PBEsol predicts that HfZrCu2Ga2 (P-6m2) (-1% uniaxial strain along [0001]) has a volume of 15.8 Å³/atom.